compound & space group & system & method & remark & result \\
\hline
PbGeAl2F10 & C2 & - & MGGAC & doubtful & direction-averaged hole mass mh (harmonic mean) 4.126 mₑ \\
Ba2 O7 Sn2 Sr1 & I4/mmm, no. 139 & at 5 GPa & DFT (PBEsol) & doubtful & direction-averaged hole mass mh (harmonic mean) 2.783 mₑ \\
Al4B2N4AsP & Cm & - & r²SCAN+D3(BJ)-ATM & - & direction-averaged hole mass mh (harmonic mean) 0.401 mₑ \\
Li₂GeF₆ (lithium hexafluorogermanate) & P321, no. 150 & - & DFT-LDA & doubtful & direction-averaged hole mass mh (harmonic mean) 5.366 mₑ \\
Ni1 O6 Sb2 Sr1 & R3, no. 146 & on the lattice of SrPdSb2O6 & r2SCAN meta-GGA & - & direction-averaged hole mass mh (harmonic mean) 1.326 mₑ; maximum atom-resolved spin moment 1.652 μB \\
Ge2 Hg1 Mg1 P4 & I4̄, no. 82 & +2.4% uniaxial strain along [001], other dimensions held & DFT (PBEsol) & - & direction-averaged hole mass mh (harmonic mean) 0.233 mₑ; optical transition energy (median) 3.294 eV; strain energy per atom 3.455 meV/atom; uniaxial tensile stress (negative in compression) 2.194 GPa \\
AgAlSnSe4 & I-4 & - & r2SCAN meta-GGA & doubtful & direction-averaged hole mass mh (harmonic mean) 0.390 mₑ \\
skippenite (Bi₂Se₂Te) & - & - & BEEF-vdW & - & direction-averaged hole mass mh (harmonic mean) 0.901 mₑ; optical transition energy (median) 2.298 eV \\
BaSrTl4Se4 & P2/m & on the lattice of BaSrTl4S4 & r²SCAN+rVV10 & - & direction-averaged hole mass mh (harmonic mean) 0.287 mₑ \\
In1 N8 Sc6 Y1 & C2/m, no. 12 & +1% biaxial strain in the (001) plane & r2SCAN meta-GGA & - & direction-averaged hole mass mh (harmonic mean) 0.412 mₑ; strain energy per atom 2.880 meV/atom; average in-plane stress (tensile positive) 4.051 GPa \\
H4 I4 Se1 Sn4 Te3 & R3m, no. 160 & - & GLLB-SC & - & direction-averaged hole mass mh (harmonic mean) 0.810 mₑ \\
C2 N4 Si1 & Pn3̄m, no. 224 & +3% biaxial strain in the (001) plane & WC & doubtful & direction-averaged hole mass mh (harmonic mean) 0.862 mₑ \\
C₁₁H₁₂FIN₄O₃ & P1, no. 1 & at 2 GPa & HSE06+D3(BJ) & doubtful & direction-averaged hole mass mh (harmonic mean) 1.917 mₑ \\
PbCO3 & Pmmn & - & DFT (PBEsol) & doubtful & direction-averaged hole mass mh (harmonic mean) 2.700 mₑ \\
CaTe & R-3m & - & DFT-LDA & - & direction-averaged hole mass mh (harmonic mean) 0.597 mₑ \\
Bi1 F7 Pb1 & P1̄, no. 2 & - & DFT-LDA & - & direction-averaged hole mass mh (harmonic mean) 2.372 mₑ \\